Simulation summary

compound & space group & functional & m$_e$* along b [mₑ] & electron mass 8° off the [101] direction [mₑ] & effective mass m$_n$* for electrons 20° away from the c axis [mₑ] \\
\hline
Cr$_5$InSe$_8$ & #12 & DFT-r2SCAN & 0.83 & 0.94 & 3.5 \\